{"formula": "Ti6Cu8O3 (10-11)", "sg": "#147", "xc": "DFT (r2SCAN)", "γ_surf [J/m²]": 1.6}
{"formula": "CaEu2Zn (110)", "sg": "#123", "xc": "DFT (r2SCAN)", "γ_surf [J/m²]": 0.6}
{"formula": "MgPtGa2 (001)", "sg": "#63", "xc": "DFT (r2SCAN)", "γ_surf [J/m²]": 1.1}
{"formula": "Y2Pt4GaPb (10-13)", "sg": "#164", "xc": "DFT-PBEsol", "γ_surf [J/m²]": 1.2}
{"formula": "Mg29Ga2Te32 (212)", "sg": "#111", "xc": "r²SCAN+rVV10", "remark": "may be polar", "γ_surf [J/m²]": 0.6}
{"formula": "LaPt4In", "sg": "F-43m", "case": "(331) surface", "xc": "DFT (r2SCAN)", "γ_surf [J/m²]": 1.3}
{"formula": "Be4PoTe3", "sg": "Pmn21", "case": "(210) surface", "xc": "r²SCAN+rVV10", "γ_surf [J/m²]": 0.5}
{"formula": "TlSbF6", "sg": "R-3", "case": "(10-10) surface", "xc": "r²SCAN+rVV10", "γ_surf [J/m²]": 0.2}
{"formula": "TaBe", "sg": "Cmcm", "case": "(100) surface", "xc": "DFT (r2SCAN)", "γ_surf [J/m²]": 3.0}
{"formula": "ScHf3N (010)", "sg": "#31", "xc": "DFT (r2SCAN)", "γ_surf [J/m²]": 1.6}
{"formula": "TaIr7 (10-11)", "sg": "#187", "xc": "DFT (r2SCAN)", "γ_surf [J/m²]": 2.8}
{"formula": "LaFe3Pt2 (11-20)", "sg": "#191", "xc": "DFT (r2SCAN)", "γ_surf [J/m²]": 1.5}